First-principles data

formula & symmetry & system & functional & remark & result \\
\hline
MnBiS₂Br & C2/m, #12 & - & hybrid DFT (HSE06) & not the ground state & theoretical band-gap energy 2.2 eV \\
InAlAsSb & Pmn21 & (100) surface, 15.1 Å film & DFT (LDA) & - & theoretical band-gap energy 0.8 eV \\
YSO & Cmce, #64 & (110) facet, slab thickness = 7.7 Å & hybrid DFT (HSE06) & - & mean nearest-neighbour distance 2.111 Å; separation of the film's two opposite outermost atomic planes 7.256 Å; smallest interatomic separation 2.033 Å \\
FeCo₄Ni₈ & C2/m, #12 & (001) facet, slab thickness = 10.1 Å & PBEsol+SOC & - & net spin moment 1.1 μB per atom \\
Zr₆NO₂ & Pnnm, #58 & (001) facet, slab thickness = 19.4 Å & MACE-MPA-0 (machine-learned potential) & - & E_surf 1.5 J m⁻² \\
ordered Hf₀.₈Zr₀.₂S₂ & C2/m, #12 & nanosheet, 1-layer & HSE06+D3 & - & electron affinity (EA) 5.0 eV \\
Y₂Hf₃Zn₂ & R3m, #160 & - & rev-vdW-DF2 & - & density of states within about 0.4 eV of the Fermi energy 0.730 states/eV per atom \\
LiFeHfTiO₆ & R3, #146 & - & WC & - & net spin moment 0.5 μB per atom \\